DFT results

compound & space group & system & method & remark & calculated bandgap energy [eV] \\
\hline
Sn2CuAuPd & - & film with its surfaces parallel to the (11-20) planes, about 9 Å thick (on the ordered crystal's own axes), with Bi for the outermost Sn & HSEsol & - & 0.00 \\
NaAgTa2N4 & I-4 & - & HSE & - & 2.45 \\
CaNi4Sn2 & I4/mcm & (101) surface, 8.1 Å film & HSE & - & 0.00 \\
ordered Al2Te1.5S1.5 & #8 & - & GW (G0W0 from r2SCAN) & - & 3.76 \\
Bi2RuNaO6(001) surface & #14 & 12.0 Å film & HISS & not the ground state & 2.15 \\
ordered Mg0.5Zn0.5Sc(110) surface & #99 & 8.9 Å film & HSE & - & 0.00 \\
Ga4AlPSb4 & Imm2 & (100) surface, 6.4 Å film & r²SCAN & doubtful: the gap is so narrow that the bands may be crossed or inverted & 0.04 \\
Ta3Al2C & P4132 & (001) surface, 3.5 Å film & DFT-LDA & - & 0.00 \\